First-principles data

| crystal | space group | system | method | remark | total energy with respect to the Cm configuration with 58% unlike-atom pairs [meV per atom] |
|---|---|---|---|---|---|
| HgZnSe2 | Cm | Cm order with 54% unlike pairs | MS1 | doubtful: it includes the strain energy of another functional's geometry | 8.631 |